| crystal | theory | density [g/cm³] | energy relative to competing phases [meV/atom] | cohesive energy [eV per atom] | density of states at the Fermi energy [per eV per atom] |
|---|---|---|---|---|---|
| D0a MoNi<sub>3</sub> | DFT (r2SCAN) | 9.79 | -15 | 4.95 | 0.75 |